First-principles data

[r2SCAN meta-GGA] Er3Ru2GaGe2(010) surface (Cmcm) (remark: on (010), with the saddle 0.68 eV below the gas): barrier to splitting gaseous N2 in r2SCAN = 0.00 eV